Simulation summary

At the PBEsol with the coupling to phonons level, Th$_{3}$PbSb$_{2}$ (P$\bar{3}$m1) shows a Sommerfeld coefficient γ of 11.89 mJ/(mol K²).